Computed values

## calcite-type GaBO3 [R-3c]
r²SCAN results
computed lowest direct bandgap: 5.034 eV

## FeLa₂LiO₆ [R3̄, no. 148]
GGA-PBEsol results
magnetic moment per atom: 0.3 Bohr magnetons per atom

## CePrH4 [R-3m]
GGA-PBEsol results
ΔE_f: -0.6 eV per atom

## alpha-beryllium chloride, [001] axis strained by +4.5%, remaining dimensions unchanged
TPSS results
computed energy band gap: 6.9 eV

## Mg₃Cd₃S₅Te [P3m1, no. 156], applied [0001]–[11̄00] shear of +4.5%
PBE0@PBE results
computed lowest direct bandgap: 1.666 eV

## ordered ZnS₀.₈₇₅Se₀.₁₂₅ [P3m1, no. 156], (0001) plane strained biaxially by -1.5%
MACE-MPA-0 (machine-learned potential) results
strain-induced change in total energy: 4.286 meV per atom
mean in-plane stress σ_∥ (positive = tensile): -2.268 GPa

## GaScSi₂O₇ [C2, no. 5]
MACE-MPA-0 (machine-learned potential) results
B_0: 152 GPa

## lithium aluminium hydride [P4̄3m, no. 215], (110) plane strained biaxially by +1.5%, remaining dimensions unchanged
GGA-PBEsol results
average nearest-neighbor distance ⟨d_NN⟩: 1.674 Å
shortest Li–neighbor distance in the first coordination shell: 1.870 Å
longest center-to-vertex distance in the Li coordination polyhedron: 1.870 Å

## CoPd [P3̄m1, no. 164], (0001) plane strained biaxially by -3%
GGA-PBE results
remark: not the ground state
V/N: 13 A^3/atom

## BiAg₅S₄Cl₂ [Amm2, no. 38]
GGA-PBEsol results
volumetric mass density: 5.848 g/cc
average nearest-neighbor distance ⟨d_NN⟩: 2.499 Å
unit-cell parameter a: 7.612 Å
lattice parameter b: 11.72 Å
unit-cell edge length c: 6.030 Å
mean Bi-site bond distance (CN = 4): 2.530 Å

## ordered Ge₀.₅Sn₀.₅O₂ [P2₁/c, no. 14], (001) plane strained biaxially by +0.8%
PET-MAD-S 1.6 (machine-learned potential) results
remark: without LO-TO splitting
highest Γ-point phonon frequency: 787 1/cm

## ScHf3Al12 [P4mm], -3% uniaxial strain along [001]
SevenNet-l3i5 (machine-learned potential) results
strain-induced change in total energy: 4.804 meV per atom
uniaxial stress σ (positive in tension): -2.918 GPa